Calculated properties

Crystal	Symmetry	Theory	Largest atomic moment [μB]	Magnetisation [T]	Size of the spin polarisation at Fermi level [%]	Lead of parallel spins over the best other order [meV per magnetic atom]
monoclinic CaRuSb2Te6	C2/m, monoclinic	DFT (r2SCAN)	0.58	0.00	0.00	-27